Calculated properties

| formula | symmetry | case | theory | remark | smallest eigenvalue of the on-site force-constant matrix of V [eV/Å²] | on-site force constant of V along the intermediate principal axis [eV/Å²] | V self-force constant along the stiffest principal axis [eV/Å²] |
|---|---|---|---|---|---|---|---|
| wurtzite indium nitride | P6_3mc | vanadium at the In position, in the q = +2 charge state | DFT-PBEsol | from a small supercell, whose images affect the defect strongly; the host's gap nearly or wholly closes in this functional | 28.3 | 28.5 | 28.5 |